First-principles data

With PBE0, we obtain for a neutral Te vacancy in RbFeTe2 (space group C2/c) (32-atom cell) a theoretical maximum bandgap in the neighbourhood of the Fermi energy of 2.498 eV, a theoretical energy separation between the highest filled and lowest empty states of 2.498 eV, a total spin moment per cell of 0.000 Bohr magnetons and a maximum atom-resolved spin moment of 3.559 Bohr magnetons. With DFT (PBEsol), we obtain for the (112̄0) N-phase NaNbO₃ surface (slab thickness = 5.5 Å) an ionization potential of 5.8 eV. Calculations on the (0001) Mn₃Sn surface (space group P6₃/mmc, no. 194) (slab thickness = 4.2 Å) with DFT (PBEsol) yield a magnetic moment of 2.1 Bohr magnetons per atom. With r2SCAN meta-GGA, we obtain for Hf substituting for Sc (site 1 of 2) in Sc2InAlN4 (space group Cm) (12.5% Hf) a length of lattice vector a of 10.46 Å, a unit cell dimension b of 3.143 Å, a cell length c of 5.446 Å, an average of the 6 shortest interatomic distances from the doping site of 2.218 Å and a relative change in volume per atom of 0.187 %. With DFT (PBEsol), we obtain for the (11-20) surface of MgCdTe2 (space group P3m1) (4.6 Å film) an avg. NN distance r_NN of 2.736 Å, a z_max − z_min of the slab's atomic positions of 2.803 Å and a min. internuclear distance of 2.727 Å. With DFT (PBE), we obtain for the (0001) surface of Pt2Si3 (space group P63/mmc) (18.1 Å film) a DOS near E_F (about ±0.2 eV) of 0.317 states/eV per atom. Calculations on the (010) As₂Ga₂In₃P₃ surface (space group Cm, no. 8) (slab thickness = 4.1 Å) with r2SCAN meta-GGA (remark: doubtful: it includes the strain energy of another functional's geometry) yield a surface energy σ of 0.5 J m-2. Calculations on the (100) FPSrZn surface (space group P4/nmm, no. 129) (slab thickness = 4.0 Å) with DFT (PBE) yield a surface energy σ of 0.6 J m-2. Calculations on the (001) γ-AlLiO₂ surface (slab thickness = 4.7 Å) with DFT (PBE) yield an electron affinity χ of 2.5 eV. Calculations on a 2D sheet of Hf₂S₆Ti (space group C2/m, no. 12) (1L) with PBE+D3(BJ) yield an ionization potential of 6.1 eV. With SevenNet-0 (machine-learned potential), we obtain for COZr₂ (space group R3̄m, no. 166) (remark: without LO-TO splitting) a highest-frequency Γ mode without LO–TO splitting of 451 cm^-1. Calculations on a neutral Mg interstitial (Mgᵢ) in Cd₄MgSe₆Zn (space group Cm, no. 8) (simulation box of 36 atoms) with r2SCAN meta-GGA yield a maximum atomic displacement in the host lattice of 3.186 Å. With LAK, we obtain for a neutral Se-on-Mn antisite (SeMn) in Mn₂SSe (space group R3̄m, no. 166) (simulation box of 28 atoms) (remark: doubtful: the moment doesn't fit the electron count, so bands are partly filled on this k-mesh) a total spin moment per cell of 1.179 Bohr magnetons and a maximum atom-resolved spin moment of 4.268 Bohr magnetons. Calculations on a 2D sheet of Hf₂S₂Se₄Zr (space group Cm, no. 8) (layer count 2) with TPSS yield an electron affinity χ of 5.1 eV. With MS2, we obtain for AgNaSc₂Se₃Te (space group Pmmm, no. 47) a DOS near E_F (about ±0.4 eV) of 0.238 states/eV per atom. With PW91, we obtain for Cs2PdHgI3Cl3 (space group Fmm2) a formation enthalpy of -1.2 eV per atom. Calculations on a (101̄0) slab of stumpflite (PtSb) (slab thickness = 14.6 Å) with DFT (PBE) yield a surface energy σ of 0.5 J m-2. Calculations on AlN₅Sc₃Y (space group Imm2, no. 44) with DFT (PBE) yield a formation enthalpy of -1.6 eV per atom. Calculations on the (112̄0) AgCo surface (space group P6̄m2, no. 187) (slab thickness = 8.0 Å) with DFT (PBEsol) yield an avg. NN distance r_NN of 2.433 Å, a z_max − z_min of the slab's atomic positions of 7.074 Å and a min. internuclear distance of 2.212 Å. Calculations on GaAlAsSb (space group Pmm2) with DFT (PBEsol) yield a bulk elastic modulus of 60 GPa. Calculations on the (100) surface of TlGaSe2 (space group I4/mcm) (3.9 Å film) with DFT (PBE) (remark: doubtful: it includes the strain energy of another functional's geometry) yield a surface energy σ of 0.1 J m-2. With SCAN, we obtain for a neutral Br vacancy in vacancy-ordered double perovskite Cs2PtBr6 (space group Fm-3m) (36-atom cell, from the pure elements) (remark: doubtful: it includes the strain energy of another functional's geometry) a ΔE_f of 1.6 eV. Calculations on the (101̄0) NiAs-type CrSb surface (slab thickness = 3.4 Å) with r2SCAN+rVV10 yield a magnetic moment of 1.6 Bohr magnetons per atom. With HSE06@PBE, we obtain for the (100) Al₅As₄P surface (space group I4̄, no. 82) (slab thickness = 4.5 Å) a theoretical VBM–CBM gap of 1.3 eV.